Calculated properties

At the r2SCAN level, Ir3CuBe4 (Im-3m) shows a heat of formation of -0.54 eV/atom.
According to the study of a defect (r2SCAN, against HSE06's band edges, with one trapped carrier's self-interaction removed), Li on Mg's site in Mg2ZnBeTe4 (I-4) has a defect formation energy for a midgap Fermi level, minimized over the allowed atomic chemical potentials of -0.29 eV.
At the r2SCAN level, Ag8Ru8O27 (P-1) shows a heat of formation of -0.61 eV/atom.
According to PBEsol, NaNi17CuIn36Sn5 (P1) has an average volume per atom of 19.1 A^3/atom.
According to r2SCAN, Ta4Rh13Pt3 (P4/mmm) has a G-modulus of 140 GPa and a Young's modulus of elasticity of 361 GPa.
According to HSE06, Zn5BeGa2Al10O24 (C2) has a calculated band gap of 5.90 eV.
At the r2SCAN level, Cu11Au7Si2 (001) (C2) shows a WF of 4.66 eV.
According to r2SCAN+rVV10, As6S5 (P1) has an average volume per atom of 25.7 A^3/atom.
According to HSE06, ZnPSe2S (P-1) has a calculated smallest direct gap of 3.34 eV, a crystal density of 3.61 g/cm³ and a decomposition energy (negative if stable) of 6 meV atom⁻¹.
At the r2SCAN level, Ca2ScAlO5 (Pnma) shows a magnetic moment of 0.00 μ_B/atom.
At the r2SCAN+rVV10 level, Cs2AsSe2 (C2/m) shows an average volume per atom of 38.5 A^3/atom.
According to r2SCAN+U, La2MgNiO6 (R-3) has a G-modulus of 76 GPa and a Young's modulus of elasticity of 199 GPa.
According to the study of doping limits (r2SCAN, against HSE06's band edges), HgBeS2 (I-42d) has an n-type doping limit below the CBM of 0.50 eV, a p-type dopability limit above the valence band edge of 0.06 eV and a min(n-type doping limit below CBM, p-type doping limit above VBM) of 0.06 eV.
At the r2SCANh level, Sr4SiTeSe (I212121) shows a calculated band gap of 1.56 eV.
At the r2SCAN level, Zr4Mn3Fe3Co2 (Amm2) shows a magnetic moment of 1.23 μ_B/atom.
At the HSE06 level, TiO2 (Pbcn) shows a calculated band gap of 3.50 eV. Experimentally, TiO2 (anatase, I41/amd) has a band gap of 3.2 eV (bulk).
According to r2SCAN+rVV10, two-layer pseudowollastonite (CaSiO3) (C2/c) has a magnetic moment of 0.00 μ_B/atom.
According to r2SCAN, CoAlO3 (P21/c) has a decomposition energy (negative if stable) of 15 meV atom⁻¹.
According to r2SCAN, Sr2SnSiAs4 (C2/c) has a crystal density of 4.67 g/cm³, a decomposition energy (negative if stable) of 30 meV atom⁻¹ and an atomization energy per atom of 3.62 eV/atom.
According to r2SCAN+U+rVV10, NaGdTi16Ge14O48 (R3) has a calculated band gap of 1.37 eV.
According to r2SCAN+rVV10, ZnBe3Se4 (Pmn21) has a mh* along the lightest direction of 0.48 mₑ, a largest principal effective mass of holes of 1.27 mₑ, an energy separation between the VBM and the opposite-spin valence band edge of 0.00 eV and an energy separation between the highest and second-highest valence bands at the VBM k-point of 0.05 eV.
At the r2SCAN level, Co2Ni2Ga3 (R3) shows an average volume per atom of 11.8 A^3/atom.
At the r2SCAN level, Li3SrSiO3N (P-1) shows an average volume per atom of 10.9 A^3/atom.
At the r2SCAN level, LaGa4Ge2 (010) (C2) shows a surface energy γ of 0.62 J m-2.